{"formula": "diffusion of the Si self-interstitial along the coincidence interface of Si-terminated CoSi2(111) with Ti(0001)", "case": "7:12 surface unit cells, twist angle 10.9°, in-plane strain in Ti of -2.2% and -2.2%", "xc": "RPBE", "remark": "the same calculation in r2SCAN missed its lab check; an idealized interface; may depend on the cell's width; metastable, as the host can rebuild around the defect; the defect probably lies lower away from the interface; not relaxed in its magnetic state; the defect's lowest form includes an antisite, and might come apart; the interface was relaxed in a higher electronic state", "segregation energy of the defect from the CoSi2 lattice interior (negative = trapped at the boundary) [eV]": -1.14}